First-principles data

We ran DFT (PBE) on cubic Rb2NaLuCl6 (Fm-3m, #225) and found that its cell volume per atom is 30.7 Å3/atom.